the gas-phase dissociation Ni(CO)3(PF3)⁻ → Ni(CO)3 + PF3⁻
functional: ωB97M-V//ωB97X-D3(BJ)
remark: not checked against measurements
D(0 K): 1.57 eV

gas-phase dissociation Si(nPr)F3⁻ → SiF3 + nPr⁻
functional: ωB97M-V//ωB97X-D3(BJ)
remark: not checked against measurements; the ion is at best metastable; a dipole-bound anion wouldn't show in this basis
D(0 K): 3.43 eV

gas-phase dissociation YMe2⁺ → YMe⁺ + CH3
functional: ωB97M-V//ωB97X-D3(BJ)
remark: not checked against measurements
D(0 K): 2.82 eV

gas-phase dissociation GaMe3(OMe2)⁻ (in loosely held pieces) → GaMe2(OMe2)⁻ (as loosely held pieces) + CH3
functional: ωB97M-V//ωB97X-D3(BJ)
remark: not checked against measurements; the ion is at best metastable; a dipole-bound anion wouldn't show in this basis
D(0 K): 2.03 eV

Cl⁻ + Fe(CO)<sub>4</sub> dissociation channel of isolated FeCl(CO)<sub>4</sub>⁻
functional: ωB97M-V//ωB97X-D3(BJ)
remark: not checked against measurements; the double hybrid and the other functionals disagree; a ground state's spin is unsure
D(0 K): 1.93 eV

Al(OH)<sub>2</sub> + OH⁺ product channel in the gas-phase dissociation of Al(OH)<sub>3</sub>⁺
functional: ωB97M-V//ωB97X-D3(BJ)
remark: not checked against measurements
D(0 K): 7.60 eV

gas-phase dissociation InMe2(SMe)⁺ → InMe2 + SMe⁺
functional: ωB97M-V//ωB97X-D3(BJ)
remark: not checked against measurements
D(0 K): 4.30 eV

reaction SiCl<sub>4</sub>⁺(g) → SiCl<sub>3</sub>(g) + Cl⁺(g)
functional: ωB97M-V//ωB97X-D3(BJ)
remark: not checked against measurements
D(0 K): 6.35 eV

gas-phase dissociation GaBr3(NHMe2)⁺ → GaBr3⁺ + HNMe2
functional: ωB97M-V//ωB97X-D3(BJ)
remark: not checked against measurements
D(0 K): 2.63 eV

Ni(OH)⁺ → Ni⁺ + OH (gas phase)
functional: ωB97M-V//ωB97X-D3(BJ)
remark: not checked against measurements; the double hybrid and the other functionals disagree
D(0 K): 2.59 eV

breakup of the free negative ion TiF<sub>2</sub>⁻ into TiF⁻ and F fragments
functional: ωB97M-V//ωB97X-D3(BJ)
remark: not checked against measurements
D(0 K): 6.50 eV

gas-phase dissociation Si(NH2)(OMe)⁻ → Si(OMe)⁻ + NH2
functional: ωB97M-V//ωB97X-D3(BJ)
remark: not checked against measurements; more diffuse functions might bind the anion more; the ion is at best metastable
D(0 K): 3.55 eV

reaction RhOF<sub>2</sub>⁺(g) → RhF<sub>2</sub>(g) + O⁺(g)
functional: ωB97M-V//ωB97X-D3(BJ)
remark: not checked against measurements; a ground state's spin is unsure
D(0 K): 5.09 eV

loss of F⁻ from gaseous ScF⁻ leaving a neutral Sc atom
functional: ωB97M-V//ωB97X-D3(BJ)
remark: not checked against measurements
D(0 K): 3.58 eV

gas-phase dissociation Zr(MeCp)2(OMe)⁺ → Zr(MeCp)(OMe) + MeCp⁺
functional: ωB97M-V//ωB97X-D3(BJ)
remark: not checked against measurements; a ground state's spin is unsure
D(0 K): 7.09 eV

CClBrI⁺ → CClI⁺ + Br (gas phase)
functional: ωB97M-V//ωB97X-D3(BJ)
remark: not checked against measurements
D(0 K): 3.16 eV